formula  symmetry  system  method  remark  result  expt.
Pb3ZrHf2O9  P4/mmm  -  rSCAN  -  volume per atom 14 Å³/atom  -
YIn3O6  R3  -  DFT (PBE)  -  volume per atom 14 Å³/atom  -
B2 TiOs  Pm-3m  -  r2SCAN meta-GGA  -  density of states within about 0.2 eV of the Fermi energy 0.169 states/eV per atom; average Fermi velocity 7.251 10⁵ m/s; polycrystalline shear modulus in the Voigt-Reuss-Hill approximation 145.8 GPa; VRH Young's modulus 370.2 GPa; stiffness matrix element C11 508.4 GPa; stiffness matrix element C12 147.8 GPa  -
tungsten(VI) sulfide (WS3)  Pm-3m  -  SevenNet-0 (machine-learned potential)  -  ΔE relative to P6/mmm 90.16 meV atom⁻¹  -
Bi3Fe2AlO9  Cmmm  -  DFT-LDA  doubtful: it includes the strain energy of another functional's geometry  E_form -1.6 eV per atom  -
Pb3GeSn2  Imm2  (010)-plane biaxial strain: +3%  DFT (PBE)  -  density of states within about 0.2 eV of the Fermi energy 0.233 states/eV per atom; strain energy Es 12.80 meV atom⁻¹; average of the two in-plane principal stresses (tension taken as positive) 1.670 GPa  -
SnPbGe2Si16  Pm  +3% biaxial strain in the (001) plane  DFT (PBE)  -  volume per atom 23 Å³/atom  -
Nb2WVO8  Cmm2  -  SevenNet-l3i5 (machine-learned potential)  -  bulk modulus B 176 GPa  -
InGaP2  P3m1  -  DFT (PBE)  -  volume per atom 24 Å³/atom  -
strontium aluminum tantalate (Sr2AlTaO6)  P4/mmm  lattice parameters set to Sr2ScTaO6 values  PW91  -  CBM effective mass 0.44 m0  -
sodium manganese(III) oxide (NaMnO2)  P-1  (001)-plane biaxial strain: -3%  r²SCAN+rVV10  -  magnetic moment 0.0 μB/atom  -
Zr3Co3C5  P63/mmc  -  DFT (PBE)  -  highest spin moment of any atom 0.000 μB  -
fcc platinum  -  -  DFT (PBEsol)  -  stiffness matrix element C44 77.62 GPa; ν_VRH 0.395; longitudinal sound velocity vl (polycrystalline) 4.184 km/s; polycrystalline transverse sound velocity 1.743 km/s; ΘD (elastic) 238.0 K  C44 76.5 GPa (single crystal, 300 K), Poisson's ratio 0.38 (fcc, commercial purity), longitudinal speed of sound 4.08 km/s (ultrasonic), transverse speed of sound 1730 m/s (293 K), Debye temperature 240 K (calorimetric, low-temperature limit)
Cs3YV2O8  P-3m1  -  PBE+U  -  lattice parameter along the a axis 6.166 Å; c-axis length 8.487 Å  -
rhombohedral elemental antimony  -  +2% equibiaxial strain in (0001), other strain components zero  PBE+D3  doubtful  density of states within about 0.2 eV of the Fermi energy 0.064 states/eV per atom  -
Rb2MnSe2O6  R-3m  -  PBE+U  -  E_form -1.8 eV per atom  -